Simulation summary

substrate-free MoS2 monolayer with sulfur vacancies on 1/16 of its top-face S sites and adsorbed WF6, molecularly adsorbed at 0.72 per nm² | r²SCAN+rVV10 (remark: not checked against measurements) | binding energy to the surface (negative if bound) -0.33 eV
layered hexagonal phase of AlN containing calcium at 16.7% and zirconium at 16.7% of the cation sites, constrained to stay flat, fully relaxed Al32Ca8Zr8N48 supercell, one special quasi-random structure | HSE06 on r²SCAN+rVV10 geometries (remark: this method missed its lab check) | theoretical bandgap energy (counting any defect levels) 1.73 eV
Cu⁻ formation from gaseous Cu(OAc) by electron attachment with loss of neutral OAc | r²SCAN-D4//ωB97X-D3(BJ) (remark: not checked against measurements) | thermodynamic energy threshold E_thr at 0 K 1.90 eV
Si36N22C28H54 model of a-SiCN:H at 39 at% H, reaction Si-C + CH3OH → Si-OCH3 + H-C of one molecule with one Si-C bond, single site chosen for a low-energy transition state: bond length 1.96 Å, Si under attack with 1 N and 3 C neighbors, departing C with 1 H and 3 Si neighbors and angles to the bond of 102°, 111° and 121° | PBE0-D3(BJ) on r²SCAN+rVV10 geometries (remark: the same calculation in r2SCAN+rVV10 missed its lab check on reaction energies; the glass is a bond-switching model) | reaction energy relative to the gas-phase molecule and the pristine glass (negative = exothermic) -1.39 eV
hydroxylated monoclinic HfO2(-111), with 2.3 terminal OH and 2.3 bridging OH per nm², N atom (in C6H18HfN3; bonded to 2 C and Hf) of reacted Hf(NMe2)4 (split into C6H18HfN3 (on Hf and O) and C2H7N (with H from the slab, with no bond to the surface)), coverage 0.76 per nm² | HSE06 ΔSCF on r²SCAN+rVV10 geometries (remark: not checked against measurements; other products may be lower) | N 1s binding energy minus that of N bonded to 2 C and one Hf in Hf(NMe2)4 gas -0.37 eV
the gas-phase ion-pair formation e⁻ + RhCp(NH3) → Rh(NH3)⁺ + Cp⁻ + e⁻ | B2GP-PLYP-D3(BJ)//ωB97X-D3(BJ) (remark: not checked against measurements) | thermodynamic energy threshold E_thr at 0 K 7.66 eV
gas-phase reaction Pt(CO)3(NMe3) → Pt(CO)2(NMe3) + CO | PBE0-D3(BJ) | length of the Pt-C bond to the dissociating ligand before dissociation 1.912 Å | total Mayer-Wiberg bond order to the leaving ligand 0.81 | inverse compliance constant of the breaking bond 255 N/m | q_Bader(leaving ligand) in the reactant -0.15 e | D_e (frozen fragment geometries) 190 kJ/mol
CHNH2* decomposition to NH2* and CH* over the N-terminated (10-11) facet of epsilon-TaN | rev-vdW-DF2 | r(C···N) of the scissile bond in the transition structure 1.92 Å | magnitude of the TS imaginary frequency with the slab atoms held fixed 474 cm-1 | q_ads(TS), net Bader charge -1.07 e | change in forward activation energy on including zero-point energy -0.08 eV
an isolated pair of neutral Ge and Nb atoms, lowest electronic state found, relative to the separate atoms | scalar-relativistic r²SCAN (remark: not checked against measurements) | pair interaction energy at an interatomic distance of 2.2 Å -2.281 eV
oxygen vacancy with 2 incorporated hydrogen atoms near the interface of monoclinic HfO2(001) on amorphous SiO2, d = 1.5 Å from interface 1 into m-HfO2 | HISS (remark: one site in one model; the same calculation in HSE06 missed its lab check) | ε(+2/0) − E_VBM (monoclinic HfO2) 4.39 eV | ε(0/-1) − E_VBM (monoclinic HfO2) 5.85 eV | ε(-1/-2) − E_VBM (monoclinic HfO2) 6.32 eV
free pair of neutral beryllium and cobalt atoms, lowest-lying state found, central collision (b = 0), energy in the centre-of-mass frame | scalar-relativistic PBE0 (remark: not checked against measurements) | apsis of the collision at 1 eV 1.455 Å | apsis of the collision at 3 eV 1.305 Å | apsis of the collision at 10 eV 1.088 Å | apsis of the collision at 30 eV 0.867 Å | apsis of the collision at 100 eV 0.650 Å | apsis of the collision at 300 eV 0.4619 Å
CO adsorbed on Si(100)-(2×1), with one NH2 and one H on each dimer, and every NH2 on the same side of the row, coverage 0.85 per nm², intact | r²SCAN+rVV10 (remark: at best metastable, as a reacted form is lower in r2SCAN+rVV10) | shortest adsorbate-surface C(ads)···H(surf) contact (non-bonded) 2.44 Å | largest C-O bond length change, adsorbed minus free molecule 0.000 Å
lithium aluminide (LiAl) [Fd-3m], Li_Al–V_Al defect complex | RPBE (remark: the same calculation in r2SCAN missed its lab check on diffusion in compounds; its lowest form is Li vacancy plus 2 × Li on Al's site) | activation energy for migration 1.11 eV | migration barrier relative to the lowest metastable state along the path 0.97 eV | saddle-point energy relative to the unreconstructed defect 0.80 eV
TiN(111)/HfO2(001)/TiN(111) heterostructure with HfO2 in the monoclinic phase, Ti atom (bonded to 3 N at 2.04 to 2.07 Å and 1 Hf at 2.87 Å; in the electrode's outer plane) in a stack | PBEsol ΔSCF on r²SCAN geometries (remark: atoms' shifts narrowly missed their lab check; one small model of the interface) | Ti 2p3/2 binding energy relative to the Fermi level, calibrated to one measured line 454.54 eV | Ti 2p core-level shift (CLS) with respect to the mean line inside the electrode -1.10 eV | Ti 2p BE shift due to initial-state effects, relative to the average BE inside the electrode -1.12 eV | Ti 2p final-state shift (screening part only) relative to the electrode-interior mean 0.02 eV
free pair of neutral argon and bromine atoms, energetically lowest electronic state obtained | scalar-relativistic r²SCAN | E_HOMO at R = 0.5 Å -3.50 eV | E_HOMO at R = 0.6 Å -3.07 eV | E_HOMO at R = 0.7 Å -3.40 eV | E_HOMO at R = 0.8 Å -3.80 eV | E_HOMO at R = 0.9 Å -2.40 eV | E_HOMO at R = 1 Å -1.41 eV
(2,4-dimethylpentadienyl)(ethylcyclopentadienyl)ruthenium adsorbed on hydroxylated monoclinic ZrO2(-111), with 4.5 bridging OH per nm², coverage 0.75 per nm², intact | HSE06-D3//r²SCAN+rVV10 (remark: not checked against measurements) | binding energy to the surface (negative if bound) -1.26 eV